Computed values

HSE06 ΔSCF on r²SCAN+rVV10 geometries predicts that a Br atom (bonded to Si; Br-Si 2.40 Å; one of 2 alike) of intact adsorbed SiBr4 on amorphous Al2O3 with 7.2 OH per nm² (coverage 0.90 per nm²) (remark: its lab check passed, but had no case like this; one small patch, and a learned potential made the glass; the surface is metastable, as it has a lower form; at best metastable, as a reacted form is lower) has a Br 3d5/2 core ionization energy (relative to the vacuum level of the surface with no adsorbate, calibrated using one experimental peak) of 73.87 eV.